Formula & Symmetry & Case & Method & Ionization potential [eV] \\
\hline
AlBN$_{2}$ & P3m1 & (11-20) facet, 8.6 Å film & DFT (LDA) & 5.41 \\